DFT results

Mo((CH3)3CN)2(N(CH3)2)2* → Mo((CH3)3CN)2(CH3NCH2)(N(CH3)2)* + H* step on Mo(321) with a preadsorbed CH3 layer of 5.4 nm⁻², periodic surface cell of 1.67 square nanometres
functional: rev-vdW-DF2
remark: this method missed its lab check on clean surfaces' barriers; the barrier may be far too high, as the path may not begin at the reactant's lowest pose; the layer rearranges into a higher form than its reference, and a lower one may exist; the search may have missed a lower arrangement of the layer; the clean surface's value is doubtful
energy of the transition state less that on the clean surface, both relative to the gas: 3.57 eV

reaction Rh(MeCp)(chd)* → Rh(chd)* + (MeCp)* on Rh(211) precovered with 1.7 (MeCp) per nm², 1.78 nm² cell, chd: 1,3-cyclohexadiene
functional: RPBE//rev-vdW-DF2
remark: the layer has a lower arrangement that the search missed; the barrier may be far too high, as the top wasn't joined to the reactant; no saddle, as the path falls straight to the products
energy of the proposed path's top relative to the gas-phase reactant: 1.60 eV